Computed values

compound  space group  system  method  remark  result
4H-SiC  P63mc  Al on Si's site next to interstitial C, in its lowest form at each charge  DFT (r2SCAN)  not checked against measurements  relaxation volume in charge state 0 14.1 Å^3; rate of change of formation energy with (001) in-plane biaxial tensile strain at charge 0 -441 meV/%; strain derivative of the defect formation energy for uniaxial stress along [100] (tensile strain positive), charge state 0, minimum over defect orientations -306 meV/%; highest slope of formation energy vs. tensile strain among defect orientations, uniaxial stress along [100], charge 0 -111 meV/%
ferroelectric orthorhombic HfO2  -  tantalum–scandium defect pair (Ta(Hf)–Sc(Hf)), lowest-energy configuration for each charge state  hybrid DFT (HSE06)  not checked against measurements  relaxation volume in charge state 0 -2.9 Å^3; rate of change of formation energy with (001) in-plane biaxial tensile strain at charge 0 63 meV/%; strain derivative of the defect formation energy under uniaxial tension along [100], charge state 0 15 meV/%
α-Al2O3  -  yttrium–nitrogen defect pair (Y(Al)–N(O)), lowest-energy configuration for each charge state  DD-r2SCAN  the pair may not be bound; not checked against measurements  trace of the relaxation volume tensor for q = -1, EF at the VBM 16.4 Å^3; V_rel (q = -1, EF = CBM) 8.4 Å^3; change in formation energy per unit tensile biaxial strain in the (001) plane for charge state -1 with the Fermi level at the valence band maximum -644 meV/%; strain derivative of the defect formation energy for uniaxial stress along [100] (tensile strain positive), charge state -1, EF at the VBM, minimum over defect orientations -234 meV/%; formation energy change per unit tensile strain under [100] uniaxial stress, highest value over orientations, q = -1, EF at the valence band maximum -217 meV/%